DFT results

LDA run on rutile-type tungsten dioxide finished: electronic density of states near the Fermi level (within about 0.2 eV) = 0.301 states/eV per atom
r2SCAN+D3(BJ) run on trigonal GaTlPAs in P3m1, trigonal (remark: doubtful) finished: electronic density of states near the Fermi level (within about 0.2 eV) = 0.018 states/eV per atom
GGA-PBEsol run on cubic Hf-Ta compound HfTa2 in Fd-3m, cubic, on the lattice of HfV2 finished: electronic density of states near the Fermi level (within about 0.2 eV) = 1.310 states/eV per atom
GFN1-xTB (tight binding) run on hexagonal tungsten niobium sulfide WNbS4 in P-6m2, hexagonal, -0.5% biaxial strain in the (0001) plane finished: electronic density of states near the Fermi level (within about 0.2 eV) = 0.727 states/eV per atom, strain energy = 0.391 meV atom⁻¹, mean in-plane stress (negative in compression) = -0.968 GPa
LAK run on cubic potassium tungsten silver bromide K2WAgBr6 in Fm-3m, cubic finished: electronic density of states near the Fermi level (within about 0.2 eV) = 1.237 states/eV per atom
GGA-PBE run on orthorhombic molybdenum monoboride finished: electronic density of states near the Fermi level (within about 0.2 eV) = 0.455 states/eV per atom, average Fermi velocity = 5.671 10⁵ m/s
vdW-DF-cx run on monoclinic NiPt3Ge2Si2 in Pm, monoclinic, -0.8% biaxial strain in the (010) plane finished: electronic density of states near the Fermi level (within about 0.2 eV) = 0.277 states/eV per atom, strain energy = 1.038 meV atom⁻¹, mean in-plane stress (negative in compression) = -1.457 GPa
LDA run on CuVS2 in P-3m1 (remark: not the ground state) finished: electronic density of states near the Fermi level (within about 0.2 eV) = 1.023 states/eV per atom, average Fermi velocity = 1.368 10⁵ m/s, near-EF spin polarization = 81.27 %, largest local magnetic moment (spin contribution) = 1.772 Bohr magnetons